First-principles data

- GaCrTeO6 (P42nm): r2SCAN meta-GGA density 6.14 g/cm3, E_hull (compound itself excluded from the hull) 1 meV per atom, cohesive energy (E_coh) 4.62 eV/atom
- SrHg2Se2S (Cmc21): r2SCAN+rVV10 density 7.10 g/cm3, E_hull (compound itself excluded from the hull) 92 meV per atom, cohesive energy (E_coh) 2.89 eV/atom
- tantalum aluminum carbide (Ta5Al3C) (P63/mcm): r2SCAN meta-GGA density 11.95 g/cm3, E_hull (compound itself excluded from the hull) 42 meV per atom, cohesive energy (E_coh) 6.87 eV/atom, total DOS at the Fermi energy 0.30 per eV per atom
- AcCuOS (P4/nmm): r2SCAN meta-GGA density 7.74 g/cm3, E_hull (compound itself excluded from the hull) -19 meV per atom, cohesive energy (E_coh) 5.54 eV/atom